Simulation summary

PBE0-D3(BJ)//ωB97X-D3(BJ) predicts that the gas-phase dissociative electron attachment e⁻ + ZnMe2(OMe2) → ZnMe(OMe2)⁻ (as loosely held pieces) + CH3 (remark: not checked against measurements) has a 0 K thermochemical limit for the reaction of 2.32 eV.

ωB97M-V//ωB97X-D3(BJ) gives the gas-phase dissociative ionization e⁻ + Hacnac → CH3C(O)CHC(CH3)NH⁺ (rearranged) + CH3 + 2 e⁻ (parent molecule: 4-methylamino-3-penten-2-one) a 0 K thermochemical limit for the reaction of 10.90 eV.